First-principles data

Task: estimate the transition-state theory on r²SCAN+rVV10 result for the reaction O-H* + Hf(NMe2)4 → O-Hf(NMe2)3* + HNMe2 (Hf(NMe2)4 = tetrakis(dimethylamido)hafnium) at a full inhibitor layer of HCOOH (bound by HCOOH + OH* → CHO2* + H2O; 6.7 per nm²), less one molecule per cell, on amorphous HfO2 with 6.7 OH per nm² (1.19 nm² cell, gas at 10 Pa) (remark: not checked against measurements; a lower path may exist; an unconfirmed saddle; one patch of a glass that a learned potential made; other bonds change too; the inhibitors move aside, over an unknown barrier; with estimated vibrations).
Answer: Arrhenius activation energy E_a with the adsorbed state as initial state, T = 250 °C 0.15 eV, log10 A (s⁻¹), reaction from the adsorbed state, 250 °C 13.1, decadic logarithm of the rate coefficient in s⁻¹ for reaction out of the adsorbed state at 250 °C 11.6, log10 of the reverse rate constant in s⁻¹ at 250 °C 11.1 and log10 γ (γ = reaction probability per collision) at 250 °C -0.9

Task: estimate the transition-state theory on rev-vdW-DF2//r²SCAN+rVV10 result for the reaction Mo(cht)(CO)3 → Mo(cht)(CO)2* + CO* (Mo(cht)(CO)3 = tricarbonyl(cycloheptatriene)molybdenum) at a full inhibitor layer of ethanol (bound by EtOH → C2H5O* + ½ H2; 6.7 per nm²) on bare (110) face of tungsten (surface cell area 1.48 nm², p = 10 Pa) (remark: not checked against measurements; a higher saddle may lie on the way; a spectator ligand has slipped on or left its metal; from a constrained structure, not a true saddle; other bonds change too; the inhibitors move aside, over an unknown barrier; the top is only an upper limit; the top may be a constrained point on the way into the layer; with estimated vibrations).
Answer: log₁₀ of the net reaction rate per surface site (s⁻¹) at 150 °C, side reactions ignored -36.9, log₁₀ of the net reaction rate per surface site (s⁻¹) at 250 °C, side reactions ignored -30.8 and log₁₀ of the net reaction rate per surface site (s⁻¹) at 350 °C, side reactions ignored -26.6